Task: estimate the r2SCAN meta-GGA result for a random solid solution of Sn0.119Ge0.881O2 in P42/mnm.
Answer: ΔEf -1.80 eV atom⁻¹

Task: estimate the r2SCAN+rVV10 with HSE06 band edges result for Sb on Te's site in rock-salt PbTe in Fm-3m (in the growth that favours it most).
Answer: formation energy in the +1 charge state with the Fermi level at the valence band maximum 1.10 eV, formation energy in the 0 charge state with the Fermi level at the valence band maximum 0.70 eV and formation energy in the -1 charge state with the Fermi level at the valence band maximum 0.70 eV

Task: estimate the HSE06 hybrid DFT result for a random alloy of MoS0.733Te1.267 in P63/mmc.
Answer: theoretical Eg (with SOC) 1.31 eV, theoretical smallest direct band-gap energy Eg,dir 1.58 eV and theoretical band-gap bowing 0.05 eV

Q: What does r2SCAN meta-GGA give for YAg3P2S8 in C2/c?
A: The ΔEf is -0.68 eV atom⁻¹.